First-principles data

| compound | system | functional | remark | segregation energy from the film's middle (negative if favorable) [eV per La] |
|---|---|---|---|---|
| vacuum-separated Hf₀.₅Zr₀.₅O₂ (100) slab containing 6 cation planes and constructed from the non-centrosymmetric orthorhombic structure (space group Pca2_1) | polar axis c, Hf and Zr in alternate planes, 1×2 cell, bare, doped with 2 La for Hf and 1 O vacancy per 51 Å² cell, dopants in the second cation layer at the face with the lower vacuum level before doping | PBEsol on r2SCAN+rVV10 geometries | the same calculation in r2SCAN+rVV10 missed its lab check; the doped film is only metastable with the dopants in the middle | -0.162 |
| slab model of the monoclinic HfO₂ (001) surface (P21/c, free-standing, 6 cation layers) | 2×1 cell, bare, doped with 1 La for Hf and 1 interstitial H per 53 Å² cell, dopants in the second cation layer | one-shot HSE06 on r2SCAN+rVV10 orbitals and geometries | the same calculation in r2SCAN+rVV10 missed its lab check; includes a lasting rearrangement of the host; includes a move of the H to the surface | -0.743 |
| a free-standing (-111) film of 6 cation layers cut from monoclinic (P21/c) ZrO2 | bare, doped with 1 La for Zr and 1 interstitial H per 44 Å² cell, dopants in the outermost cation layer | PBEsol on r2SCAN+rVV10 geometries | the same calculation in r2SCAN+rVV10 missed its lab check | -2.339 |